Computed values

Cl-decorated (11-21)[1-100] symmetric tilt grain boundary in hcp Ru, with 1.19 solute atoms per square nanometre
functional: RPBE
remark: the same calculation in r2SCAN missed its lab check
E_seg at the most stable site (reference: most stable site in bulk Ru, negative = bound): -1.00 eV